Formula, System, Method, Remark, Shortest distance from the molecule's Ru to the surface's N [Å], Net Bader charge of the adsorbed molecule [e]
AlN(0001) surface terminated by NH2 on three quarters of the top Al and by NH3 on the remaining quarter, "RuO4 adsorbed, 1.00 nm² cell", r2SCAN+rVV10, the polar slab has an unscreened field, 3.24, -0.17